Simulation summary

r2SCAN run on tetragonal Bi2O2Te (No. 139) finished: lowest optical vibration at Γ = 19 cm⁻¹, highest vibration at Γ, without the longitudinal shift = 392 cm⁻¹
r2SCAN+U run on CaCoTi2O6 (P42/nmc) finished: lowest optical vibration at Γ = 80 cm⁻¹
r2SCAN run on monoclinic La2YTa3O12 (No. 15) finished: lowest optical vibration at Γ = 79 cm⁻¹, highest vibration at Γ, with the longitudinal shift = 824 cm⁻¹, lowest polar vibration = 79 cm⁻¹, static birefringence = 2.24
r2SCAN+rVV10 run on Bi2O2(TeO3) (Aem2) finished: lowest optical vibration at Γ = 31 cm⁻¹, highest vibration at Γ, with the longitudinal shift = 767 cm⁻¹, static permittivity across the layers = 16.97
r2SCAN+U run on Fe2TiO5 (C2/c) finished: lowest optical vibration at Γ = 95 cm⁻¹
r2SCAN+U run on cubic Mg3NiO4 (No. 221) finished: lowest optical vibration at Γ = 226 cm⁻¹
r2SCAN run on Sc3TiN4 (Pm-3m) finished: lowest optical vibration at Γ = 224 cm⁻¹, highest vibration at Γ, without the longitudinal shift = 579 cm⁻¹
r2SCAN+U run on TiV2O6 (C2/m) finished: lowest optical vibration at Γ = 96 cm⁻¹
r2SCAN+U run on Cr2Ti2O7 (P-1) finished: lowest optical vibration at Γ = 146 cm⁻¹
r2SCAN+rVV10 run on tetragonal KGaTe2 (No. 140) finished: lowest optical vibration at Γ = 63 cm⁻¹, highest vibration at Γ, with the longitudinal shift = 229 cm⁻¹
r2SCAN+rVV10 run on monoclinic Ge5S18 (No. 3) finished: lowest optical vibration at Γ = 33 cm⁻¹, highest vibration at Γ, with the longitudinal shift = 485 cm⁻¹, largest principal static permittivity = 7.5
r2SCAN+rVV10 run on Ge4SeS7 (C2/c) finished: lowest optical vibration at Γ = -8 cm⁻¹, highest vibration at Γ, with the longitudinal shift = 434 cm⁻¹
r2SCAN run on NaHg8 (P6/mmm) finished: lowest optical vibration at Γ = -9 cm⁻¹, highest vibration at Γ, without the longitudinal shift = 98 cm⁻¹
r2SCAN+U run on tetragonal TaMoO4 (No. 109) finished: lowest optical vibration at Γ = 103 cm⁻¹
r2SCAN run on rhombohedral Gd3LuGe4O14 (No. 166) finished: lowest optical vibration at Γ = 42 cm⁻¹
r2SCAN+rVV10 run on orthorhombic Cd3SeS2 (No. 43) finished: lowest optical vibration at Γ = 30 cm⁻¹, highest vibration at Γ, with the longitudinal shift = 297 cm⁻¹, mean frequency of the polar vibrations = 204 cm⁻¹